First-principles data

Compound	Symmetry	Theory	Cell volume per atom [Å³/atom]
Hf2Nb3MoN6	Amm2	SevenNet-0 (machine-learned potential)	11.1